TiTaW2Mo4 in R-3m, -1% biaxial strain in the (0001) plane; PBEsol; electronic density of states near the Fermi level (within about 0.2 eV) 0.594 states/eV per atom; strain energy 3.658 meV atom⁻¹; mean in-plane normal stress in the tension-positive convention -3.632 GPa